Computed values

BaN3Cl (P21/m), (010) surface, 4.4 Å film | r2SCAN | VBM depth below vacuum: 6.44 eV
wurtz-stannite MnCu₂SiS₄, Si_Cu[0] center, 32-atom supercell, referenced to the pure elements | PBEsol | E_f: 2.09 eV
Ag3Cu4 (I4mm), Zn substituting for Cu (site 2 of 4), 25% Zn | LDA | density of states within about 0.4 eV of the Fermi energy: 0.298 states/eV per atom
hexagonal Cd₃SSe₂ (P6₃mc), (101̄0) face, slab thickness = 7.3 Å | HSE06 | ⟨dNN⟩: 2.540 Å | film thickness (nucleus to nucleus): 5.538 Å | shortest interatomic distance: 2.424 Å
monoclinic Co₁₇ScMo₆ (C2) | TASK | density of states within about 0.4 eV of the Fermi energy: 0.921 states/eV per atom
trigonal Y₂Cu₂GeSn (P3m1), (112̄0) face, slab thickness = 4.4 Å | HISS (remark: doubtful: it includes the strain energy of another functional's geometry) | specific surface energy: 1.32 J m⁻²
Ta3W3Mo (R3m), neutral Ta vacancy (next to 2 Ta and 6 W), 28-atom cell | r2SCAN | density of states within about 0.4 eV of the Fermi energy: 0.655 states/eV per atom
hexagonal Sr₄OCl₆ (P6₃mc), K_Sr center (10-fold site), 1 of 16 replaced | r²SCAN+rVV10 | total magnetic moment per cell: 1 μ_B | largest local magnetic moment (spin contribution): 0.854 μ_B
NbRu5 (Cmmm) | PBEsol | density of states within about 0.2 eV of the Fermi energy: 1.035 states/eV per atom
Ti2WAl (P4/mmm) | r2SCAN | density of states within about 0.2 eV of the Fermi energy: 0.547 states/eV per atom | ⟨vF⟩: 4.177 10⁵ m/s
orthorhombic Mo₂WTa (Immm) | PBEsol+DMFT | largest long-lived d-shell local moment in the paramagnetic state: 0.000 μ_B | largest instantaneous d-shell moment m_inst: 1.736 μ_B | quasi-particle mass in units of the bare band mass: 1.052
tetragonal CoRuSc₂ (P4/mmm), (110) face, slab thickness = 11.1 Å | r²SCAN-L | vacuum work function: 3.93 eV